Simulation summary

## amorphous SiO2 with 4.1 OH/nm², inhibitor layer of (tert-butyl)(dimethylamino)dimethylsilane (bound by SiMe2(tBu)(NMe2) + H* → SiC6H15* + C2H7N), surface cell area 1.45 nm², 0.7 molecules nm⁻²
r²SCAN+rVV10 results
remark: one patch of a glass that a learned potential made; the slab has a lower form
van der Waals surface coverage: 0.31
maximum gap diameter, d_max: 8.5 Å
mean h_top of the molecules, measured from the surface: 3.6 Å

## clean Ru(0001), full inhibitor layer of chlorotrimethylsilane (bound by SiMe3Cl → SiC3H8Cl* + ½ H2), surface cell area 1.57 nm², 1.9 molecules nm⁻²
r²SCAN+rVV10 results
remark: a denser layer of further products may form; a molecule has in effect broken; another form might fill its gaps
van der Waals surface coverage: 0.67
maximum gap diameter, d_max: 5.1 Å
mean h_top of the molecules, measured from the surface: 4.8 Å

## amorphous HfO2 with 6.7 OH/nm², inhibitor layer of hexamethyldisilazane (bound by SiMe3(NHSiMe3) + H* → SiC3H9* + SiC3H11N), surface cell area 1.19 nm², 0.8 molecules nm⁻²
r²SCAN+rVV10 results
remark: one patch of a glass that a learned potential made; this layer may not form
van der Waals surface coverage: 0.25
maximum gap diameter, d_max: 9.0 Å
mean h_top of the molecules, measured from the surface: 4.0 Å

## bare W(110), inhibitor layer of 1,3-dimethylimidazol-2-ylidene (bound by IMe → C5H7N2* + ½ H2), 1.48 nm² cell, 0.7 molecules per nm²
r²SCAN+rVV10 results
van der Waals surface coverage: 0.25
maximum gap diameter, d_max: 7.9 Å
mean h_top of the molecules, measured from the surface: 4.2 Å

## amorphous Si3N4, surface groups: 4.3 NH2/nm² + 4.3 NH/nm², inhibitor layer of pivalic acid (bound by tBuCOOH + NH2* → C5H9O2* + NH3), surface cell area 1.16 nm², 0.9 molecules nm⁻²
r²SCAN+rVV10 results
remark: one patch of a glass that a learned potential made; the slab has a lower form
van der Waals surface coverage: 0.26
maximum gap diameter, d_max: 8.4 Å
mean h_top of the molecules, measured from the surface: 3.8 Å

## clean Cu(111), inhibitor layer of hexamethyldisilazane (bound by SiMe3(NHSiMe3) → Si2C6H18N* + ½ H2), surface cell area 1.48 nm², 0.7 molecules nm⁻²
r²SCAN+rVV10 results
remark: this layer may not form
van der Waals surface coverage: 0.35
maximum gap diameter, d_max: 6.6 Å
mean h_top of the molecules, measured from the surface: 5.9 Å

## bare Mo(110), inhibitor layer of octylphosphonic acid (bound by OctPO3H2 → PC8H18O3* + ½ H2), 1.54 nm² cell, 0.7 molecules per nm²
r²SCAN+rVV10 results
van der Waals surface coverage: 0.39
maximum gap diameter, d_max: 7.3 Å
mean h_top of the molecules, measured from the surface: 4.8 Å